DFT results

## Ru [No. 194], P atom adsorption on the (0001) surface, close-packed B step with a triangular microfacet, on unreconstructed stepped (01-19) with terraces averaging 10.5 Å wide between alternating A- and B-type steps, one P every 8.1 Å along the step
RPBE on rescaled PBEsol geometries results
remark: the same calculation in r2SCAN+rVV10 missed its lab check
step binding energy (most stable step site vs. most stable terrace site, positive if the step is favored): 0.30 eV
ΔE_step per unit step length (P, terrace → step): -37 meV/Å
log₁₀(θ_step/θ_terrace) for the most favorable step and terrace sites in the dilute Boltzmann limit at 25 °C: 5.2
log₁₀(θ_step/θ_terrace) for the most favorable step and terrace sites in the dilute Boltzmann limit at 200 °C: 3.2
log₁₀(θ_step/θ_terrace) for the most favorable step and terrace sites in the dilute Boltzmann limit at 400 °C: 2.3

## NiAl [No. 221], O atom adsorption on the (110) surface, non-reconstructed (5 4 -1) slab, steps ∥ [1-11], 10.5 Å terraces, 9.9 Å of step per O atom
PBEsol results
remark: the same calculation in r2SCAN+rVV10 missed its lab check
step binding energy (most stable step site vs. most stable terrace site, positive if the step is favored): 0.29 eV
ΔE_step per unit step length (O, terrace → step): -30 meV/Å
log₁₀(θ_step/θ_terrace) for the most favorable step and terrace sites in the dilute Boltzmann limit at 25 °C: 5.0
log₁₀(θ_step/θ_terrace) for the most favorable step and terrace sites in the dilute Boltzmann limit at 200 °C: 3.1
log₁₀(θ_step/θ_terrace) for the most favorable step and terrace sites in the dilute Boltzmann limit at 400 °C: 2.2

## Cu [No. 225], solute element Zn at the (100)-oriented free surface, non-reconstructed (9 -1 1) slab, steps ∥ [011], 11.4 Å terraces, 7.6 Å of step per Zn atom
r2SCAN+rVV10 on rescaled PBEsol geometries results
remark: this method missed its lab check; the binding is too near zero to tell its sign
step binding energy (most stable step site vs. most stable terrace site, positive if the step is favored): 0.02 eV
ΔE_step per unit step length (Zn, terrace → step): -2 meV/Å
log₁₀(θ_step/θ_terrace) for the most favorable step and terrace sites in the dilute Boltzmann limit at 25 °C: 0.3
log₁₀(θ_step/θ_terrace) for the most favorable step and terrace sites in the dilute Boltzmann limit at 200 °C: 0.2
log₁₀(θ_step/θ_terrace) for the most favorable step and terrace sites in the dilute Boltzmann limit at 400 °C: 0.1

## Rh [Fm-3m], adsorbed atomic C on the (111) surface, unreconstructed, with the B step (close-packed, with a triangular microfacet), on the vicinal (332) surface with terraces 12.3 Å wide, one C per 8.0 Å of step
PBEsol results
remark: the same calculation in r2SCAN+rVV10 missed its lab check
step binding energy (most stable step site vs. most stable terrace site, positive if the step is favored): 0.35 eV
ΔE_step per unit step length (C, terrace → step): -43 meV/Å
log₁₀(θ_step/θ_terrace) for the most favorable step and terrace sites in the dilute Boltzmann limit at 25 °C: 5.9
log₁₀(θ_step/θ_terrace) for the most favorable step and terrace sites in the dilute Boltzmann limit at 200 °C: 3.7
log₁₀(θ_step/θ_terrace) for the most favorable step and terrace sites in the dilute Boltzmann limit at 400 °C: 2.6